Simulation summary

| Crystal | Space group | System | Functional | Result |
|---|---|---|---|---|
| Sr2ZrSnO6 | P4/mcc | - | MACE-MPA-0 (machine-learned potential) | maximum phonon frequency at Γ (simulation cell) 748.7 cm⁻¹; E − E(I4/m ordering) 17.83 meV atom⁻¹ |
| Ti3SrBa2O9 | No. 65 | under an applied pressure of 5 GPa | r²SCAN | largest Sr–ligand distance in the first coordination shell 2.785 Å; volume change -2.548 % |
| MgHgS2 | No. 156 | - | PBE | cell length a 4.147 Å; c 6.708 Å; mass per unit volume 4.804 g/cm³; average nearest-neighbor distance 2.505 Å; minimum first-shell coordination distance d_min of Mg 2.476 Å; largest Mg–ligand distance in the first coordination shell 2.493 Å |
| MoWS2Se2 | No. 187 | - | PBE+D3(BJ) | electron band mass 0.63 m₀ |